Calculated properties

Task: estimate the r²SCAN+rVV10 result for C8H16HgN6S2 (C2/c).
Answer: electron density of states mass 2.6 m_e, effective density of conduction states at 300 K 1.1e+20 per cm³, distance to the next conduction band 0.00 eV, hole mass 11 m_e, hole density of states mass 7.8 m_e and effective density of valence states at 300 K 5.5e+20 per cm³